Compound	Case	Functional	Remark	Result
the aqueous cleavage of the Si-Ge bond of Si(OH)3-Ge(GeH3)3 (a cluster model of SiGe) by HF2⁻	3 further explicit waters, etchant at 1 mol/L, associative path	ωB97M-V/SMD//B3LYP-D4	this method missed its lab check	relative Gibbs energy of the pre-reactive complex (25 °C, separated reactants as zero) 1.2 kJ/mol; Gibbs energy of activation Δ‡G for TS1 measured from the isolated reactants (formation of the Si-F bond, 25 °C) 50.7 kJ/mol; ΔG(INT1, adduct) at 25 °C relative to separated reactants 21.2 kJ/mol; ΔG(isolated reactants → transition state 2) for cleavage of the Si–Ge bond at 25 °C 25.7 kJ/mol; relative Gibbs energy ΔG of INT2 (bond cleaved, incoming group bound to the central atom, 25 °C, separated reactants as zero) -10.0 kJ/mol; ΔG‡ of TS3 (step with 3 H transfers) with respect to the separated reactants at 25 °C 18.8 kJ/mol
the aqueous cleavage of the Si-Si bond of SiH2F-SiH3 (a cluster model of silicon) by HF2⁻ with NH4⁺	3 further explicit waters, etchant at 1 mol/L, its parts already together, associative path	ωB97M-V/C-PCM//B3LYP-D4	this method missed its lab check	relative Gibbs energy of the pre-reactive complex (25 °C, separated reactants as zero) 21.4 kJ/mol; first transition-state Gibbs energy referenced to infinitely separated reactants (silicon–fluorine bond formation and 2 hydrogen transfers, 25 °C) 38.3 kJ/mol; ΔG(INT1, adduct) at 25 °C relative to separated reactants 16.5 kJ/mol; G(TS2) − G(separated reactants) for the Si–Si bond-breaking step at 25 °C 76.3 kJ/mol; relative Gibbs energy ΔG of INT2 (bond cleaved, incoming group bound to the central atom, 25 °C, separated reactants as zero) 68.8 kJ/mol; ΔG of TS3 vs. separated reactants (Si-O bond forming, 3 H transfers, 25 °C) 66.9 kJ/mol
Si–O bond cleavage in Si(OH)3-OGa(OH)2(H2O) (gallium silicate cluster model) by HF2⁻ in aqueous solution	plus 3 explicit H2O, etchant conc. 1 M, proceeding associatively	LC-ωPBE-D3(BJ)/SMD//B3LYP-D4	this method missed its lab check; includes the metal's uptake of water; the metal may hold too few waters; forms with a further bridge, which can be much lower, were left out	relative Gibbs energy of the pre-reactive complex (25 °C, separated reactants as zero) -8.1 kJ/mol
aqueous oxidation of the Si-Si bond of SiH2-SiH2 in the ring SiH2(SiH2)5 (a cluster model of amorphous silicon) by H2O2	extra explicit H2O: 3, etchant: 1 mol/L, reaction type: multistep oxidation	r2SCAN-D4/SMD//B3LYP-D4	this method missed its lab check	relative Gibbs energy of the pre-reactive complex (25 °C, separated reactants as zero) 29.9 kJ/mol; free energy ΔG of the reaction intermediate referenced to infinitely separated reactants (adduct, 25 °C) 89.5 kJ/mol; ΔG(25 °C) for separated reactants → TS2 (Si–Si and O–O cleavage with Si–O formation and H transfer) 88.7 kJ/mol; relative Gibbs energy of the post-reaction complex (25 °C, separated reactants as zero) -441.4 kJ/mol
aqueous Si-Ge oxidation by CH3CO3H (SiGe cluster model: Si(OH)3-Ge(GeH3)3)	extra explicit H2O: 3, etchant: 1 mol/L, reaction type: multistep oxidation	r2SCAN-D4/SMD//B3LYP-D4	this method missed its lab check	relative Gibbs energy of the pre-reactive complex (25 °C, separated reactants as zero) 12.8 kJ/mol; ΔG‡(TS1) vs. separated reactants (Si–O formation + H transfer, 25 °C) 56.8 kJ/mol; ΔG(INT1, adduct) at 25 °C relative to separated reactants 47.0 kJ/mol; ΔG of the second intermediate vs. separated reactants (adduct, 25 °C) 30.5 kJ/mol; free-energy level of the third transition state relative to the separated reactants, Ge-O bond making with Si-Ge and O-O scission and H transfer, 25 °C 28.7 kJ/mol; relative Gibbs energy of the post-reaction complex (25 °C, separated reactants as zero) -440.2 kJ/mol
hydrolytic Si–O bond scission of Si(OH)2–O in cyclic Si(OH)2O(SiH2O)3 (cluster model for SiO2), aided by NH3, in water	plus 3 explicit H2O, etchant conc. 1 M, proceeding associatively	r2SCAN-D4/SMD//B3LYP-D4	this method missed its lab check	relative Gibbs energy of the pre-reactive complex (25 °C, separated reactants as zero) 0.8 kJ/mol; ΔG‡(TS1) vs. separated reactants (Si–O formation + H transfer, 25 °C) 40.4 kJ/mol; free energy ΔG of the reaction intermediate referenced to infinitely separated reactants (adduct, 25 °C) 32.4 kJ/mol; ΔG(isolated reactants → transition state 2) for cleavage of the Si–O bond at 25 °C 54.2 kJ/mol; relative Gibbs energy of the post-reaction complex (25 °C, separated reactants as zero) -3.5 kJ/mol
cleavage of the Si–H bond in the Si(SiH3)(SnH3)(OH)–H cluster model of SiGeSn by HF2⁻ in aqueous solution	plus 3 explicit H2O, etchant conc. 1 M, proceeding associatively	ωB97M-V/SMD//B3LYP-D4	this method missed its lab check	relative Gibbs energy of the pre-reactive complex (25 °C, separated reactants as zero) 17.5 kJ/mol; Gibbs energy of activation Δ‡G for TS1 measured from the isolated reactants (formation of the Si-F bond, 25 °C) 55.7 kJ/mol; free energy ΔG of the reaction intermediate referenced to infinitely separated reactants (adduct, 25 °C) 17.5 kJ/mol; free energy of the second transition state (Si–H bond breaking and hydrogen transfer) with respect to the isolated reactants at 25 °C 54.0 kJ/mol; relative Gibbs energy of the post-reaction complex (25 °C, separated reactants as zero) -63.8 kJ/mol
aqueous Si-N bond scission in Si(SiH3)3-NHSiH3, a silicon-rich nitride cluster, by the OH⁻ anion	plus 3 explicit H2O, etchant conc. 1 M, proceeding associatively	LC-ωPBE-D3(BJ)/SMD//B3LYP-D4	this method missed its lab check	relative Gibbs energy of the pre-reactive complex (25 °C, separated reactants as zero) 31.4 kJ/mol; Gibbs energy of activation Δ‡G for TS1 measured from the isolated reactants (formation of the Si-O bond, 25 °C) 47.5 kJ/mol; free energy ΔG of the reaction intermediate referenced to infinitely separated reactants (adduct, 25 °C) 31.5 kJ/mol; relative Gibbs energy of TS2 (Si-N cleavage and H transfer, 25 °C, separated reactants = 0) 65.3 kJ/mol; relative Gibbs energy of the post-reaction complex (25 °C, separated reactants as zero) -16.8 kJ/mol
aqueous cleavage of the Si-N bond of SiCl(OH)2-NHSiH3 (a cluster model of nitride with leftover Cl) by HF2⁻ with NH4⁺	3 more waters included explicitly, 1 mol dm⁻³ etchant with its components already associated, proceeds associatively	r2SCAN-D4/SMD//B3LYP-D4	this method missed its lab check	relative Gibbs energy of the pre-reactive complex (25 °C, separated reactants as zero) 7.9 kJ/mol; ΔG‡(TS1) vs. separated reactants (Si–F formation + H transfer, 25 °C) 35.7 kJ/mol; ΔG(INT1, adduct) at 25 °C relative to separated reactants 2.2 kJ/mol; ΔG(TS2, 2 H transfers) vs. separated reactants at 25 °C 7.4 kJ/mol; ΔG of the second intermediate vs. separated reactants (adduct, 25 °C) -11.4 kJ/mol; ΔG‡ for Si-N bond cleavage via TS3 measured from the separated reactants at 25 °C -2.5 kJ/mol
the aqueous cleavage of the In-O bond of In(OH)2(H2O)-OZn(OH)(H2O)2 (a cluster model of an oxide of In, Ga, Zn or Sn, such as IGZO or ITO) by acid hydrolysis with H3O⁺	3 further explicit waters, etchant at 1 mol/L, hydrolysis	ωB97M-V/SMD//B3LYP-D4	this method missed its lab check; includes the metal's uptake of water; the metal may hold too few waters; forms with a further bridge, which can be much lower, were left out	relative Gibbs energy of the pre-reactive complex (25 °C, separated reactants as zero) -59.2 kJ/mol; relative free energy of the transition state with respect to the separated reactants, In-O scission and H transfer at 25 °C -20.3 kJ/mol; relative Gibbs energy of the post-reaction complex (25 °C, separated reactants as zero) -47.8 kJ/mol
Si-Si oxidation in the SiH(SiH3)2-SiH3 silicon cluster model by H2O2(aq)	extra explicit H2O: 2, etchant: 1 mol/L, reaction type: multistep oxidation	PBE0-D3(BJ)/SMD//B3LYP-D4	this method missed its lab check	relative Gibbs energy of the pre-reactive complex (25 °C, separated reactants as zero) 27.0 kJ/mol; Gibbs energy of activation Δ‡G for TS1 measured from the isolated reactants (formation of the Si-O bond, 25 °C) 126.3 kJ/mol; free energy of the intermediate before bond cleavage with respect to the isolated reactants at 25 °C 110.0 kJ/mol; ΔG(25 °C) for separated reactants → TS2 (Si–Si and O–O cleavage with Si–O formation and H transfer) 117.6 kJ/mol; relative Gibbs energy of the post-reaction complex (25 °C, separated reactants as zero) -431.2 kJ/mol
Si–C bond breaking by HF2⁻ ions in aqueous solution for Si(OH)3–CH2OH, a cluster model of an unexposed or plasma-treated low-k dielectric film	plus 3 explicit H2O, etchant conc. 1 M, proceeding associatively	DLPNO-CCSD(T)/CBS//B3LYP-D4 plus ωB97M-V/SMD solvation	this method missed its lab check	relative Gibbs energy of the pre-reactive complex (25 °C, separated reactants as zero) 11.6 kJ/mol